CH$_2$CHCHCH$_2$* → CH$_2$CHCHCH* + H* on Ru(0001) | harmonic transition-state theory on r2SCAN+rVV10//rev-vdW-DF2 (remark: the same calculation in rev-vdW-DF2 missed its lab check on barriers) | log10 of the forward rate constant in s⁻¹ (200 °C) 10.2 | log10 of the forward rate constant in s⁻¹ (300 °C) 10.7 | log10 of the forward rate constant in s⁻¹ (400 °C) 11.1 | log10 of the backward rate constant in s⁻¹ (300 °C, per site at unit coverages) 6.9 | log10 of the reaction probability per collision from the gas (300 °C) 0.0
BF* + H* -> HF* + B* step on the Rh(211) slab | harmonic transition-state theory on r2SCAN+rVV10//rev-vdW-DF2 (remark: the same calculation in rev-vdW-DF2 missed its lab check on barriers; the slab's lower magnetic state isn't used) | log10 of the forward rate constant in s⁻¹ (200 °C, per site at unit coverages) -8.7 | log10 of the forward rate constant in s⁻¹ (300 °C, per site at unit coverages) -4.9 | log10 of the forward rate constant in s⁻¹ (400 °C, per site at unit coverages) -2.2 | log10 of the backward rate constant in s⁻¹ (300 °C, per site at unit coverages) 7.5
the reaction MoH* + H* → Mo* + H2* on Mo(111) | harmonic transition-state theory on rev-vdW-DF2 (remark: this method missed its lab check on barriers; a lower minimum lies just before the saddle; only an estimate, as no saddle converged) | log10 of the forward rate constant in s⁻¹ (200 °C, per site at unit coverages) 2.9 | log10 of the forward rate constant in s⁻¹ (300 °C, per site at unit coverages) 4.9 | log10 of the forward rate constant in s⁻¹ (400 °C, per site at unit coverages) 6.3
C$_2$H$_5$* → CH$_3$CH* + H* on Ir(111) | harmonic transition-state theory on r2SCAN+rVV10//rev-vdW-DF2 (remark: the same calculation in rev-vdW-DF2 missed its lab check on barriers) | log10 of the forward rate constant in s⁻¹ (200 °C) 11.0 | log10 of the forward rate constant in s⁻¹ (300 °C) 11.3 | log10 of the forward rate constant in s⁻¹ (400 °C) 11.5 | log10 of the backward rate constant in s⁻¹ (300 °C, per site at unit coverages) 8.3
the reaction Ni(dmap)2* → Ni(CH3N(CH3)CH2C(CH3)O)(dmap)* + H* on Al/Ni-terminated NiAl(110), dmap: 1-dimethylamino-2-propoxide | harmonic transition-state theory on RPBE//rev-vdW-DF2 | log10 of the forward rate constant in s⁻¹ (200 °C) -4.0 | log10 of the forward rate constant in s⁻¹ (300 °C) -1.0 | log10 of the forward rate constant in s⁻¹ (400 °C) 1.0 | log10 of the backward rate constant in s⁻¹ (300 °C, per site at unit coverages) 0.1 | log10 of the reaction probability per collision from the gas (300 °C) -16.7
Rh(CH$_2$CHCH$_2$)$_3$* dissociation to Rh(CH$_2$CHCH$_2$)$_2$(CH$_2$CCH$_2$)* + H* on Si-terminated RhSi(011), a MnP-type structure indexed with b < a < c | harmonic transition-state theory on rev-vdW-DF2 (remark: this method missed its lab check on barriers) | log10 of the forward rate constant in s⁻¹ (200 °C) 5.9 | log10 of the forward rate constant in s⁻¹ (300 °C) 7.2 | log10 of the forward rate constant in s⁻¹ (400 °C) 8.1 | log10 of the backward rate constant in s⁻¹ (300 °C, per site at unit coverages) -3.4 | log10 of the reaction probability per collision from the gas (300 °C) -0.2